First-principles data

crystal & space group & method & lowest Γ-point phonon frequency excluding acoustic modes (imaginary reported as negative) [cm⁻¹] \\
\hline
Cr$_2$CaSrO$_8$ & I-4m2 & CAM-B3LYP+SOC & 69.88 \\
Hg2Sn2S3Te & Cm & SevenNet-0 (machine-learned potential) & -38.26 \\